Computed values

Task: estimate the PBEsol on r2SCAN geometries result for interstitial Zr in a-SiN:H with 20 at.% H (defect charge +1, EF at mid-gap, mean over cells (lowest-energy site in each)) (remark: not checked against measurements; the glass is a bond-switching model; the guest binds to a flaw of the glass in some cells).
Answer: solution energy referenced to bulk Zr 0.22 eV and solution energy relative to a free zirconium atom -6.57 eV

Q: What does BEEF-vdW on rescaled rev-vdW-DF2 geometries give for inward transport of chlorine atoms at the (0001)-oriented titanium surface (1.9 Cl atoms/nm², from the lowest-energy site within 2.15 Å below the surface to the lowest-energy site at a depth of 2.15–4.3 Å) (remark: not checked against measurements; magnetic, but relaxed without spin; a whole plane shifted sideways, so it may depend on the slab's size; not the effective barrier, as the route passes a lower minimum that would trap the atom)?
A: The saddle-point energy relative to the initial site, ZPE not included is 1.27 eV.

Task: estimate the HSE06 ΔSCF on r2SCAN geometries result for the nearest metal to an H on metal at an O vacancy holding one H (charge -1; with two electrons trapped on metals) in amorphous InGaZnO4 (cooled at 270 K/ps) (remark: not checked against measurements; a learned potential made the glass; without the cell's charged background, about 0.2 eV higher per unit of positive charge; most sites may ionize in a larger cell; most sites include a lasting rearrangement of the glass; most sites are probably less stable than at charge +1).
Answer: mean Zn 2p core-level binding-energy shift over 9 Zn sites (relative to the Zn mean in the defect-free film) 0.22 eV, Zn 2p binding energy minus its mean value in the defect-free film (minimum over 9 Zn sites) -0.03 eV and Eb(Zn 2p, highest of 9 Zn sites) − Eb(Zn 2p, defect-free film mean) 0.68 eV

Q: What does rev-vdW-DF2 give for dissociation of adsorbed Pt(PF3) into Pt* and PF3* on Pt(111) (remark: this method puts whole depositions too far uphill)?
A: The reaction energy at infinite separation of the adsorbed species is 0.24 eV.

Task: estimate the DD-r2SCAN result for interstitial N in 3C-SiC in F-43m (net spin 0 μB at charge +1 and 1 μB at charge 0) (remark: the spin is unsure; a lower electronic state was found; such values missed their lab check).
Answer: vertical photoluminescence energy for electron capture at charge +1 0.98 eV, vertical photoionization energy for electron emission from charge state 0 1.89 eV, vertical emission energy for radiative hole capture at charge state 0 0.71 eV and vertical hole photoionization energy of the defect in charge state +1 1.62 eV

Q: What does HSE06 hybrid DFT give for N on O's site near the interface of amorphous HfO2 on amorphous In3GaZn2O8 (6.4 Å into the amorphous In3GaZn2O8 from interface 1) (remark: one site in one model; the glass itself may hold the carrier; includes a wider rearrangement of the stack; its depth differs with its charge; this method missed its lab check)?
A: The Et − Ev (+4/+2), a-In3GaZn2O8 is 1.34 eV.

Q: What does rev-vdW-DF2 give for CH2CN adsorbed on the Hf/N termination of HfN(100)?
A: The net adsorbate charge (Bader partitioning of the electron density) is -0.73 e, the change in work function due to adsorption of one adsorbate per 1.03 nm² is 0.24 eV and the highest-frequency harmonic mode of the adsorbate is 3039 1/cm.

Task: estimate the rev-vdW-DF2 result for inward transport of atomic oxygen at the NbSi2 (10-12) facet terminated by silicon (adsorbed oxygen at 9.8 atoms per nm² (10 per cell), only the most loosely bound atom below the surface, moving from its most favorable site at most 2.15 Å deep to the most favorable one between 2.15 and 4.3 Å deep) (remark: not checked against measurements; the layer reconstructs the surface, and other reconstructions may be lower; metastable, as a structure with another adatom moved lies lower; not the effective barrier, as the route passes a lower minimum that would trap the atom).
Answer: saddle-point energy relative to the initial site, ZPE not included 3.19 eV

Q: What does rev-vdW-DF2 give for an ordered monolayer of the aminosilane C16H37NSi (O-H* + R-SiMe2(NMe2) → O-SiMe2R* + HNMe2, R = dodecyl) on Si(111), with one OH on each top Si atom (2.61 molecules per square nanometre, with 1 in the computational cell) (remark: not checked against measurements)?
A: The reaction energy per molecule relative to the uncoated surface and gas-phase molecules (negative = favorable) is -1.58 eV and the reaction energy per unit area relative to the uncoated surface and gas-phase molecules (negative = favorable) is -4.1 eV/nm².

Task: estimate the RPBE//rev-vdW-DF2 result for the reaction Ru(cymene)(chd)* → Ru(cymene)* + chd* on Ru(10-15) (chd: 1,3-cyclohexadiene, cymene: p-cymene) (remark: an adsorbate's ring lies on the surface, and has nearly left its metal).
Answer: Ea from the adsorbed reactant 0.23 eV

Q: What does harmonic transition-state theory on RPBE//rev-vdW-DF2 give for Rh(cyclo-CCHCHCHCH)* → Rh* + cyclo-CCHCHCHCH* on Rh(211) (remark: an adsorbate's ring lies on the surface, and has nearly left its metal)?
A: The base-10 logarithm of the forward reaction rate constant in s⁻¹ at 200 °C is 3.7, the base-10 logarithm of the forward reaction rate constant in s⁻¹ at 300 °C is 5.4 and the base-10 logarithm of the forward reaction rate constant in s⁻¹ at 400 °C is 6.5.

Q: What does PBE0-D3(BJ) on r2SCAN+rVV10 geometries give for the reaction Si-CH3 + H2S → Si-SH + CH4 of one molecule with one Si-CH3 bond in organosilicate glass (SiCOH) with CH3/Si = 1 (Si22C22O33H66 model) (d(Si–C) = 1.84 Å for a single typical bond, Si–O = 1.62, 1.63, 1.63 Å and Si–C = 1.84 Å at the attacked Si, leaving C bound to 3 H and 1 Si at 111°, 111°, 111° to the bond) (remark: the glass is a bond-switching model)?
A: The computed gamma-point energy gap of the simulation cell before exposure to the molecule is 7.65 eV, the computed HOMO–LUMO gap of the reactant-complex cell at Γ is 6.79 eV, the computed Γ-point band gap of the cell at the transition state is 6.01 eV and the computed cell bandgap at the Γ point after the reaction is 7.07 eV.

Task: estimate the ωB97M-V//ωB97X-D3(BJ) result for gaseous Mn(NH2)(CO)3⁺ (sextet, cation of: amidotricarbonylmanganese) (remark: a ground state's spin is unsure).
Answer: quartet-state electronic energy with respect to the sextet state 0.44 eV

Q: What does HSE06 hybrid DFT give for interstitial O near the interface of HfO2 on GaN(0001) (3.3 Å into the GaN from interface 1, the Ga face, (0001), of GaN against HfO2, bonded to 4 Ga at charge +2, bonded to 2 Ga + 1 N at charge 0, Fermi level at the VBM of GaN, against O2 molecules) (remark: one site in one model; not checked against measurements)?
A: The defect formation energy E_f for q = 0 is 1.76 eV.

Task: estimate the r2SCAN+rVV10 result for wurtzite ZnO with Sn on 2.08% of the cation sites and compensating vacancies on 2.08% of the cation sites (stress-free, one quasi-random Zn46SnO48 cell) (remark: this method missed its lab check).
Answer: high-frequency dielectric constant perpendicular to the c axis 4.43 and high-frequency dielectric constant parallel to the c axis 4.47

Q: What does r2SCAN+rVV10 give for the reaction O-Si(NCO)3* + H2O → O-Si(NCO)2(OH)* + HNCO (co-reactant's ligand exchange; following O-H* + Si(NCO)4 → O-Si(NCO)3* + HNCO; the grafted Si is bonded to one O of the surface) on SiO2 (amorphous, OH coverage 4.1 nm⁻²) (simulation cell of area 1.45 nm²) (remark: one patch of a glass that a learned potential made)?
A: The zero-point energy correction to the activation barrier from the adsorbed state is -0.14 eV, the zero-point energy correction to the transition-state energy relative to the separated reactants is -0.05 eV, the ΔZPE of adsorption prior to reaction is 0.09 eV and the ZPE(separated products) − ZPE(separated reactants) is 0.03 eV.

Task: estimate the PBEsol ΔSCF on r2SCAN geometries result for the N-vacancy pair (N_P–v_P) in gallium monophosphide (GaP) (charge +3, atom: N with 4 Ga at 1.95 to 2.11 Å, part of the defect) (remark: such values missed their lab check; one k-point can split like atoms by about 0.3 eV).
Answer: N 1s binding energy minus that of nitrogen substituting for phosphorus in charge state 0 0.86 eV

Q: What does RPBE//rev-vdW-DF2 give for the reaction MoO(acac)2(OH)* → MoO(acac)2* + OH* on Mo(111) (acac: acetylacetonate) (remark: this method puts whole depositions too far uphill; close to its periodic image, so may depend on the cell's size)?
A: The reaction energy at infinite separation of the adsorbed species is -0.26 eV.

Task: estimate the r2SCAN on HSE06 geometries result for Ni at the Al position (Ni_Al) in α-aluminum(III) oxide in R-3c (charge 0, spin 1/2, about C1 symmetry, nucleus: O with 3 Al at 1.84 to 1.94 Å and 1 Ni at 1.94 Å, 1.94 Å from the atom with the most spin) (remark: the sign means little, as η is near 1).
Answer: electric quadrupole interaction constant eQV_zz/h of O-17 -3.30 MHz

Task: estimate the r2SCAN on r2SCAN+rVV10 geometries result for a C atom (in C6H15O3Si; bonded to 3 H and C; one of 3 alike) of reacted Si(OEt)4 (split into C6H15O3Si (on Hf and O) and C2H5O (on Hf)) on bare monoclinic HfO2(001) (coverage 0.95 per nm²) (remark: the surface is metastable, as it has a lower form; other products may be lower).
Answer: initial-state Bader charge of C (no core hole) 0.04 e, Bader charge on C in the core-hole state, including the charge of the hole -1.11 e, adsorbate's uptake of Bader electrons in response to core ionisation (overstates the charge transfer) 0.10 and CLS_max − CLS_min for C 1s over like atoms (initial state) 0.40 eV

Q: What does RPBE//r2SCAN+rVV10 give for the reaction Sr(CH3COO)2* → Sr vacancy + Sr(CH3COO)2(g) at a top Sr atom (originally bonded to 7 F) on SrF2(111) (1.29 nm² cell) (remark: not checked against measurements)?
A: The E_des(etch product) is 3.50 eV.

Task: estimate the transition-state theory on HSE06-D3(BJ)//r2SCAN+rVV10 result for the reaction O-Sn(OMe)3* + H2O → O-Sn(OH)(OMe)2* + MeOH (co-reactant's ligand exchange; following O-H* + Sn(OMe)4 → O-Sn(OMe)3* + MeOH; the grafted Sn is bonded to two O and one OH of the surface) on hydroxylated β-Ga2O3(010), with 5.8 terminal OH and 5.8 bridging OH per nm² (1.37 nm² cell) (remark: r2SCAN+rVV10 missed its lab check on barriers).
Answer: log10 of the reaction rate per free site in s⁻¹ from the gas at 1 Torr and 100 °C -5.5, log10 of the reaction rate per free site in s⁻¹ from the gas at 1 Torr and 200 °C -4.1, log10 of the reaction rate per free site in s⁻¹ from the gas at 1 Torr and 300 °C -3.1, log10 of the reaction rate per free site in s⁻¹ from the gas at 1 Torr and 400 °C -2.4, log10 of the surface reaction rate constant in s⁻¹, starting from the adsorbed state, at 100 °C -2.9 and log10 of the surface reaction rate constant in s⁻¹, starting from the adsorbed state, at 200 °C 0.3

Task: estimate the r2SCAN with semicore states result for a Zn atom (bonded to 5 O at 1.98 to 2.10 Å) in amorphous mixed oxide of indium, gallium and zinc in the atomic proportions 5:1:3 (melt-quench model no. 6, without defects) (remark: such values missed their lab check; a learned potential made the glass; the sign means little, as η is near 1).
Answer: ⁶⁷Zn quadrupolar coupling constant C_Q 12.4 MHz

Task: estimate the r2SCAN meta-GGA result for an O atom (bonded to 2 Ga and 1 Zn; 2.74 Å from the defect) at an O vacancy with one H 3.5 Å away (charge -1; as H on metal; the missing O was bonded to 2 Ga and 1 Zn; the metals nearest to the vacant site are Ga at 1.3 Å, Ga at 1.8 Å, Zn at 2.1 Å, Ga at 3.2 Å and Ga at 3.5 Å) in amorphous Ga-Zn oxide (Ga:Zn = 2:1) (remark: not checked against measurements; a learned potential made the glass; metals trap two of the electrons; without the cell's charged background, about 0.2 eV higher per unit of positive charge; with the core hole its sign may differ).
Answer: initial-state O 1s core-level binding energy shift relative to the O average in the defect-free film -0.22 eV and initial-state oxygen 1s core-electron binding energy minus that of the same atom without the defect -0.18 eV

Task: estimate the r2SCAN meta-GGA result for P on N's site at the threading edge (a-type) dislocation in AlN in P63mc (Burgers vector 1/3⟨11-20⟩, line along [0001], glide plane (1-100), core structure: 4 ring, one defect per 10.0 Å of line) (remark: not checked against measurements).
Answer: (+2/0) transition level above the bulk valence band maximum for the defect at the dislocation core 1.13 eV and Fermi level above the bulk VBM at which the defect in the bulk changes between charge states +1 and 0 0.46 eV

Task: estimate the transition-state theory on HSE06-D3(BJ)//r2SCAN+rVV10 result for the reaction SiH2Cl2(g) + H* → SiH2Cl* + HCl(g) (exchange with a surface group; the molecule's Si atom gives one of its own H atoms to the leaving group, and takes the surface's) at a surface Sn atom next to Ge on (2×1) phase of H-covered Ge(001) (surface supercell of 2.56 nm²) (remark: not checked against measurements).
Answer: log10 of the reaction rate per free site in s⁻¹ from the gas at 1 Torr and 300 °C -8.1, log10 of the reaction rate per free site in s⁻¹ from the gas at 1 Torr and 400 °C -6.4, log10 of the reaction rate per free site in s⁻¹ from the gas at 1 Torr and 500 °C -5.2, log10 of the surface reaction rate constant in s⁻¹, starting from the adsorbed state, at 300 °C -0.2, log10 of the surface reaction rate constant in s⁻¹, starting from the adsorbed state, at 400 °C 1.8 and log10 of the surface reaction rate constant in s⁻¹, starting from the adsorbed state, at 500 °C 3.3

Task: estimate the r2SCAN meta-GGA result for the (40-43) twin boundary in WC-type TaN (remark: a lower structure may exist).
Answer: r_void,max (void center to nearest nucleus) 2.15 Å

Task: estimate the HSE06 hybrid DFT result for P on N's site next to interstitial F in wurtzite GaN in P63mc (net spin 1 μB at charge +2 and 0 μB at charge +1, in a metastable form at charge +1) (remark: it has rearranged away from the named sites; one charge is never the lowest (negative U); such values missed their lab check).
Answer: structural relaxation energy of the q = +2 state from the atomic positions of the q = +1 state 0.78 eV, HR factor, q = +2, starting at the q = +1 geometry 27, effective phonon frequency ħΩ for charge state +2 in the +2/+1 configuration coordinate diagram 25 meV, structural relaxation energy of the q = +1 state from the atomic positions of the q = +2 state 0.65 eV, HR factor, q = +1, starting at the q = +2 geometry 22 and effective phonon frequency ħΩ for charge state +1 in the +2/+1 configuration coordinate diagram 25 meV

Task: estimate the PBEsol ΔSCF on HSE06 geometries result for an O atom (bonded to 2 Ga at 1.91 to 2.02 Å and 2 In at 2.17 to 2.48 Å; 4.4 Å from the defect's centre; 4.4 Å into the amorphous InGaZnO4 from the interface) at an O vacancy (charge +2; 0.9 Å into the amorphous InGaZnO4 from the interface) in a stack of amorphous InGaZnO4 capped with amorphous HfO2 (remark: atoms' shifts narrowly missed their lab check; one small model of the interface; includes a wider rearrangement of the stack).
Answer: EB − ⟨EB⟩ for O 1s (average taken inside the amorphous InGaZnO4 without the defect) 0.79 eV, ΔE_init(O 1s) relative to the mean binding energy inside defect-free a-InGaZnO4 0.89 eV and final-state contribution to the O 1s core-level shift relative to the mean line inside defect-free amorphous InGaZnO4 -0.10 eV

Q: What does HSE06 hybrid DFT give for Mo on Si's site in ZrSiO4 in I41/amd?
A: The PL FWHM (300 K, electron capture, initial charge +2) is 0.83 eV.

Task: estimate the HSE06 hybrid DFT result for interstitial W in cubic La2O3 in Ia-3.
Answer: minimum W–O interatomic distance in charge state +6 1.92 Å, minimum W–O interatomic distance in charge state +5 1.91 Å, minimum W–O interatomic distance in charge state +4 2.03 Å, minimum W–O interatomic distance in charge state +3 2.14 Å, minimum W–O interatomic distance in charge state +2 2.17 Å and minimum W–O interatomic distance in charge state +1 2.27 Å

Q: What does RPBE on rescaled rev-vdW-DF2 geometries give for Sb-for-Ti substitution at one site 2.2 Å below the TiN(100) surface (remark: the same calculation in rev-vdW-DF2 missed its lab check on pure metals; run without spin, though it may be magnetic)?
A: The substitutional impurity formation energy (μ_Sb set by gaseous SbH3 minus 3/2 H2, μ_Ti by bulk solid Ti) is 7.05 eV and the segregation energy relative to the equivalent site 4.2 Å below the surface (negative if this site is favored) is 0.25 eV.